Calculated properties

r²SCAN and r²SCAN+rVV10 predicts that BaHgSe2 (Pmc21) has a total (electronic + ionic) dielectric constant of 14.6. r²SCAN and r²SCAN+rVV10 predicts that La3Cu3Bi4 (I-43d) has a total (electronic + ionic) dielectric constant of 30.5. DFT-r2SCAN gives Mg2ZnP2 (P3m1) a total (electronic + ionic) dielectric constant of 23.7. r²SCAN+U gives HT-lithium cobaltate a total (electronic + ionic) dielectric constant of 12.3. r²SCAN and r²SCAN+rVV10 predicts that stannite Ag2CdSnS4 has a total (electronic + ionic) dielectric constant of 9.8. r²SCAN and HSE06 predicts that CoSF (P2/m) has a total (electronic + ionic) dielectric constant of 7.8. DFT-r2SCAN predicts that orthorhombic lithium titanium oxyphosphate has a total (electronic + ionic) dielectric constant of 11.5. DFT-r2SCAN predicts that half-Heusler ScPdSb (F-43m) has a total (electronic + ionic) dielectric constant of 19.4.